BaSb$_{2}$ (space group P2$_{1}$/m, #11) / r2SCAN / mean distance from Ba to its 10 nearest neighbours 3.685 Å